First-principles data

At the r2SCAN+rVV10 level, the band of the symmetric N-H stretch of NH2 bonded to two Hf (2 modes per cell) at the reacting site before the step N-H* + MoO2Cl2 → N-MoO2Cl* + HCl on m-HfO2(001), aminated, with bridging NH2 and bridging OH densities of 3.8 and 3.8 per nm² respectively (1.1 nm² surface cell) (remark: not checked against measurements) shows an out-of-plane IR intensity per cell of 2.9 km/mol.
At the DFT-PBEsol level, palladium diffusing interstitially in rutile germanium dioxide (No. 136) (path: the lowest for long-range travel along one line, charge 0) (remark: a rival form or path lies close; not checked against measurements) shows a pressure derivative of the migration barrier, dE_m/dP of 1.3 Å^3, a ∂Em/∂ε_biax in the (001) plane, tensile strain positive of -86 meV/%, a lower limit over orientations of the slope of hopping barrier versus tensile strain, uniaxial loading along [100] of -36 meV/% and a (∂Em/∂ε)_max over orientations, uniaxial stress along [100], tension positive of -6 meV/%.
At the DFT-r2SCAN level, boron diffusing interstitially in divanadium nitride (No. 162) (at the highest saddle for 3D diffusion, B coordinated by 6 V, host N displaced off lattice sites) (remark: rough, from a coarse k-mesh) shows an Ω_rel of 8.7 Å^3.
According to B3LYP-D4/C-PCM with no outer waters, aqueous [Zr(C3H6NO3)(OH)3(H2O)] (distorted octahedral, singlet, ligand bound by 1 amine N and 1 carboxyl O, protonated at alcohol O; ligand, in any protonation state: L-serinate) has a d(O–H) of the most positively charged hydrogen of 0.970 Å, a ZPVE of 430.5 kJ/mol and a coordination number of Zr of 6.
At the DFT-r2SCAN level, Y_Al-N_i in aluminum nitride (charge +3, C1 symmetry, local vibrational mode: the 2nd highest of 2) (remark: the structure may be metastable in r2SCAN) shows a harmonic ¹⁴N → ¹⁵N isotope shift for the defect N atom of -17.9 cm-1.
At the HSE06 at r2SCAN's lattice level, V_Sr-H_i in tetragonal strontium titanate (charge -1, Cs symmetry, local vibrational mode: the highest of 2, mainly a stretch of O-H) (remark: the perfect host has unstable modes in r2SCAN) shows a harmonic wavenumber ν̃ of 3791 cm-1.
According to rev-vdW-DF2 on r2SCAN+rVV10 geometries, the reaction Si-O + NH3 → Si-NH2 + H-O of one molecule with one Si-O bond in amorphous SiOₓ with x = 1.5 (modelled as Si44O66) (at one 1.63 Å bond picked for a low transition state, with the attacked Si bonded to 3 O and 1 Si, and the leaving O to 2 Si at an angle of 157° to the bond) (remark: not checked against measurements; the glass is a bond-switching model) has an energy of the molecular precursor state relative to the gas-phase molecule plus the empty glass of -0.28 eV.
According to RPBE//rev-vdW-DF2, the elementary step Cu(C2H5)* → Cu(C2H4)* + H* on the Al/Cu-terminated η2-CuAl(001) surface, with cell axes ordered b < c < a (remark: the barrier may be too low, as DFT didn't follow the whole path) has an activation energy from the adsorbed reactant of 0.93 eV.
According to rev-vdW-DF2, one sulfur atom incorporated on the cobalt sublattice of CoAl at 0.2 Å below the Al/Co-terminated (110) face (sulfur relaxes away from the ideal site) (remark: this method missed its lab check on pure metals) has a substitution energy E_sub with μ_S = E(H2S) − E(H2) in the gas phase and μ_Co from FM bulk Co of -1.39 eV and a segregation energy relative to the equivalent site 4.1 Å below the surface (negative if this site is favored) of -4.01 eV.
At the transition-state theory on RPBE level, an isolated Ag adatom on W(110) under 1.5% biaxial tensile strain (remark: not checked against measurements; the prefactor is assumed, and may be tenfold off; only a scale, as the barrier is under 3 kT) shows a hopping rate per path in the easiest direction at 400 °C of 8.4e+11 s⁻¹.
According to DFT-r2SCAN, a Ti vacancy in a stack of monoclinic HfO2(001) between TiN(111) electrodes (in the outermost electrode layer at interface 1, site coordinated by 1 Hf, 3 N and 1 O, areal density 6.3×10¹³ cm⁻²) (remark: one site in one model; the defect moves or rebonds away from this site; not checked against measurements) has a formation energy at the electrode Fermi energy with respect to hexagonal close-packed Ti of 2.05 eV.
According to PBEsol on r2SCAN geometries, yttrium diffusion via vacancies in AlCTi2 (No. 194) (substitutional on the Al site, paired with V_Al) (remark: the same calculation in r2SCAN missed its lab check) has an activation energy of diffusion at a fixed vacancy concentration of 0.86 eV.
At the DFT-r2SCAN level, interstitial S in MoN (Pnma) (another low site, S takes a site of N and pushes that atom out, S next to 6 Mo and 6 N, host N displaced off the lattice sites, 0.06 Å from the nearest ideal N site) (remark: not checked against measurements; the small cell strains the interstitial, raising its energy) shows a ZPE-uncorrected site energy measured from the r2SCAN-preferred sulfur site (coordination of 6 Mo and 7 N, host nitrogen displaced off the lattice sites) of 0.03 eV.
According to DFT-HSE06, S_Si-Se_Si in silicon (charge +1, spin 1/2, about C3v symmetry, nucleus: Si with 1 S at 2.29 Å and 3 Si at 2.33 to 2.36 Å, with the most spin, mean of 3 alike) (remark: probably depends on the cell's size; sensitive to the k-mesh) has a spin-up minus spin-down electron count in the atom's Voronoi cell of 0.056 electrons, a spin-up minus spin-down s occupation in the atom's PAW sphere of 0.002 electrons, a net p-electron spin within the atom's projector augmented-wave sphere of 0.017 electrons and an integrated d spin density inside the atomic PAW sphere of 0.001 electrons.
At the HSE06 on r2SCAN geometries level, an H atom (neighbours Zn at 1.70 Å (which has 3 O), Zn at 1.73 Å (2 O); nearest O at 2.75 and 2.79 Å) at an O vacancy holding two H (charge 0; as two H on metals; the missing O was bonded to 4 Zn; nearest metals Zn at 1.6 Å, Zn at 1.8 Å, Zn at 2.3 Å, Zn at 2.6 Å and Zn at 3.4 Å) in amorphous Ga-Zn oxide (Ga:Zn = 1:2) (remark: such values missed their lab check, which had only other elements; a learned potential made the glass) shows a quadrupolar coupling C_Q(²H) of 0.057 MHz and a quadrupolar asymmetry parameter ηQ of 0.43.
At the DFT-r2SCAN level, Ti_Hf-H_i in hafnon (hafnium silicate) (charge +1, atom: Ti with 8 O at 1.91 to 2.33 Å, part of the defect) shows a ground-state partial charge on titanium from Bader analysis of 2.37 e.